First-principles data

A N interstitial in Os (P6_3/mmc, No. 194) (under 1 bar each of NH3 and H2, if no compound forms) was studied in r²SCAN (remark: this method missed its lab check on heats of solution), where its base-10 logarithm of the solid solubility of nitrogen at 100 °C in atoms per matrix atom equals -52.4, its base-10 logarithm of the solid solubility of nitrogen at 400 °C in atoms per matrix atom equals -28.6 and its base-10 logarithm of the solid solubility of nitrogen at 800 °C in atoms per matrix atom equals -17.3.
Within r²SCAN, interstitial N in PtAl2 (Fm-3m) (under 1 bar of N2, if no compound forms) (remark: not checked against measurements; the lowest interstitial has a host atom off its site, which may take a high barrier to reach; in the undisturbed crystal it would dissolve less, bind to vacancies much more strongly and perhaps move faster) is found to have a base-10 logarithm of the solid solubility of nitrogen at 100 °C in atoms per matrix atom of -8.1, a base-10 logarithm of the solid solubility of nitrogen at 400 °C in atoms per matrix atom of -6.1 and a base-10 logarithm of the solid solubility of nitrogen at 800 °C in atoms per matrix atom of -5.1.